When CaSn3Se3S in Pm-3m is calculated with DFT-LDA (remark: doubtful: it includes the strain energy of another functional's geometry), the ΔE_mix vs. Pm-3m CaSn3Se4 and Pm-3m CaSn3S4 is 15.20 meV atom⁻¹.